Calculated properties

Within GGA-PBEsol, Ca2LaLuCu2Se6 (Pm) is found to have a mean electron effective mass of 0.48 electron masses. LaZrPd6 (P4/mmm) (+1.5% uniaxial deformation along [100], cell otherwise fixed) was studied in HSE, where its density of states within about 0.2 eV of the Fermi level equals 0.162 states/eV per atom. ZrTi3Co2Pb2 (Pm) was studied in PET-OMat-S (machine-learned potential), where its formation energy equals -0.09 eV per atom. Within HSE, K2Al3 (I4/mmm) (in the K2In3 lattice) is found to have a calculated smallest direct gap of 0.526 eV.